Calculations on the band of the scissor of CH2 bonded to two C (2 modes per cell) at the reacting site after the step O-H* + SiMe3(NC4H8) → O-SiMe2(NC4H8)* + CH4 on amorphous SiO2 with 4.1 OH per nm² (1.5 nm² cell) with rev-vdW-DF2 (remark: such values missed their lab check in r2SCAN+rVV10; one small patch, and a learned potential made the glass; the product may have lower forms) yield an ω$_{harm}$ (intensity-weighted mean) of 1439 cm⁻¹.